Calculated properties

At the r2SCAN+rVV10 level, the reaction Si-O + HCl → Si-Cl + H-O of one molecule with one Si-O bond in Si₂₇C₁₈O₄₅H₅₄ model of organosilicate glass (SiCOH) with a methyl-to-silicon ratio of 2:3 (pre-reactive complex, one typical scissile bond (1.62 Å), attack at Si bearing 3 O and 1 C, leaving-group O attached to 2 Si, angle at O of 150°) (remark: the glass is a bond-switching model) shows a distance between the attacked Si and the leaving O of 1.62 Å, a separation between the Si under attack and the incoming molecule's Cl of 5.62 Å, an internuclear distance r from the transferred H to the Cl of the attacking molecule of 1.31 Å and a d(O_leaving–H_transferred) of 6.14 Å.